Computed values

Cr on Ga's site in InGaZnO4 [P2/m] (Ga and Zn ordered in rows, charge +2, spin 1/2, about Cs symmetry, nucleus: In with 6 O at 2.14 to 2.40 Å, 3.61 Å from the atom with the most spin) was studied in r2SCAN on HSE06 geometries (remark: the isotropic part lacks core polarization), where its A$_{iso}$(¹¹⁵In) equals 14.2 MHz and its anisotropic ¹¹⁵In hyperfine interaction constant b (A∥ = a + 2b) equals 0.28 MHz.